DFT results

Crystal	Space group	Case	Functional	Remark	ΔE$_{sub}$ [eV]
Ga$_6$InAs$_6$Sb	Cm	Sn incorporated on the Ga sublattice (site 5 of 6), substituted fraction x = 1/18	r²SCAN	doubtful	1.4
SnZn$_2$Pt$_9$	P4/mmm	Au incorporated on the Pt sublattice (site 1 of 4), substituted fraction x = 1/18	r²SCAN+rVV10	-	0.5
Rh	Fm$\bar{3}$m	Sc on a lattice site, substituted fraction x = 1/27	vdW-DF-C09	doubtful: it includes the strain energy of another functional's geometry	-2.1
Pb$_5$S$_2$SeTe$_2$	C2	Bi incorporated on the S sublattice (site 1 of 2), substituted fraction x = 1/6	HSE06	doubtful: it includes the strain energy of another functional's geometry	2.1
Ga$_6$Pt$_4$Ca	P$\bar{6}$m2	Al incorporated on the Ga sublattice (5-fold site), substituted fraction x = 1/18	r²SCAN+SOC	doubtful: it includes the strain energy of another functional's geometry	-0.6
TiZr$_4$ScSi$_4$	P4/m	Ga incorporated on the Si sublattice, substituted fraction x = 1/16	HSE06	-	0.8
Nb$_2$C	P$\bar{3}$m1	Zr incorporated on the Nb sublattice, substituted fraction x = 1/18	r²SCAN	-	0.0
Cr$_3$C$_2$	Cmcm	Sb incorporated on the Cr sublattice (site 1 of 2), substituted fraction x = 1/18	r²SCAN+rVV10	-	6.2
RhTi$_2$	I4/mmm	Li incorporated on the Rh sublattice, substituted fraction x = 1/9	PBEsol	-	2.3
SnGe$_{12}$Si$_3$	P3m1	Al incorporated on the Si sublattice (site 2 of 3), substituted fraction x = 1/9	SevenNet-l3i5 (machine-learned potential)	-	0.0
Sb2AsS2	C2/m	W substituting for As, 1 in 6	r²SCAN+D3(BJ)	-	3.6
Heusler AlCo$_2$Ti	Fm$\bar{3}$m	Sc incorporated on the Ti sublattice, substituted fraction x = 1/8	r²SCAN+rVV10	-	0.7
SnCdP$_2$ chalcopyrite	-	Te incorporated on the Cd sublattice, substituted fraction x = 1/8	HSE06	doubtful: it includes the strain energy of another functional's geometry	2.7
Nb3Rh	Pm-3n	Pb substituting for Rh, 1 in 8	SevenNet-0 (machine-learned potential)	-	2.0
Ru$_3$HfC	Pm$\bar{3}$m	Ta incorporated on the Hf sublattice, substituted fraction x = 1/8	r²SCAN	-	1.1
Al$_3$Ga$_2$O$_8$	C2/m	N incorporated on the O sublattice (site 1 of 3), substituted fraction x = 1/16	r²SCAN	-	5.7
AlZnRhIr	F$\bar{4}$3m	Ag incorporated on the Rh sublattice, substituted fraction x = 1/8	r²SCAN	doubtful	1.4
MnRh2S4	I41/amd	Al substituting for Rh, 1 in 8	BEEF-vdW	-	-1.8
SrNi2Zn3	P6/mmm	Ag substituting for Ni, 1 in 12	HSE06	-	0.2
Sn$_2$Al$_3$CoSc$_3$	P31m	Ga incorporated on the Al sublattice, substituted fraction x = 1/9	PBEsol	-	0.1
Bi$_3$Se$_4$	R$\bar{3}$m	Ge incorporated on the Bi sublattice (site 2 of 2), substituted fraction x = 1/12	r²SCAN+D3(BJ)	doubtful	0.0
Mo$_5$NbTaP$_7$	P3m1	Cl incorporated on the P sublattice (site 2 of 7), substituted fraction x = 1/21	mBEEF	doubtful: it includes the strain energy of another functional's geometry	2.6
OsPuB$_2$	Pnma	W incorporated on the Pu sublattice, substituted fraction x = 1/8	PBEsol	-	2.2
hcp Ru	-	Ir on a lattice site, substituted fraction x = 1/36	SevenNet-0 (machine-learned potential)	-	0.0